[r2SCAN shifted to the HSE06 gap] Y(SH)S (space group P21/m): refractive index at long wavelengths = 2.28, electronic permittivity = 5.22, refractive index at 589 nm = 2.39, birefringence at long wavelengths = 0.086, birefringence at 589 nm = 0.103, Abbe number = 16
[r2SCAN meta-GGA] Zn6Au5Pd (space group Immm, #71): nearest neighbours (Pd–Zn) = 2.66 Å, nearest neighbours (Au–Zn) = 2.68 Å
[r2SCAN meta-GGA] ZrHf2P (space group Cmcm, #63): quadrupole coupling size (Zr) = 29.7 MHz, highest NQR line (Zr) = 7.92 MHz, field gradient Vzz (P) = -1.86 ×10²¹ V/m², field gradient's asymmetry (P) = 0.90
[r2SCAN meta-GGA] Ni3Ir2 (space group R-3m): shear modulus = 138 GPa, Young's modulus = 352 GPa, Poisson ratio = 0.28, density = 15 g/cm³, hydrostatic bulk modulus = 260 GPa, universal anisotropy index = 0.47